We ran DFT-r2SCAN on P trapped at a vacancy of Si in TiSi2 [Fddd, orthorhombic] (remark: not checked against measurements; the lowest interstitial has a host atom off its site, which may take a high barrier to reach; in the undisturbed crystal it would dissolve less, bind to vacancies more strongly and perhaps move faster) and found that its base-10 logarithm of the number of vacancies per host atom needed to bind half of the phosphorus atoms at 100 °C is -66.5, its base-10 logarithm of the number of vacancies per host atom needed to bind half of the phosphorus atoms at 400 °C is -36.7 and its base-10 logarithm of the number of vacancies per host atom needed to bind half of the phosphorus atoms at 800 °C is -22.8. We ran DFT-r2SCAN on P trapped at a vacancy in Pd [Fm-3m, cubic] (remark: not checked against measurements; run without spin, though r2SCAN would give the crystal moments) and found that its base-10 logarithm of the number of vacancies per host atom needed to bind half of the phosphorus atoms at 100 °C is -14.5, its base-10 logarithm of the number of vacancies per host atom needed to bind half of the phosphorus atoms at 400 °C is -8.9 and its base-10 logarithm of the number of vacancies per host atom needed to bind half of the phosphorus atoms at 800 °C is -6.3. When P trapped at a vacancy of Si in Ni2Si [Pnma, orthorhombic] is calculated with PBEsol on rescaled r2SCAN geometries (remark: not checked against measurements; the lowest interstitial has a host atom off its site, which may take a high barrier to reach; in the undisturbed crystal it would dissolve less, bind to vacancies more strongly and perhaps move faster), the base-10 logarithm of the number of vacancies per host atom needed to bind half of the phosphorus atoms at 100 °C is -69.2, the base-10 logarithm of the number of vacancies per host atom needed to bind half of the phosphorus atoms at 400 °C is -38.7 and the base-10 logarithm of the number of vacancies per host atom needed to bind half of the phosphorus atoms at 800 °C is -24.5.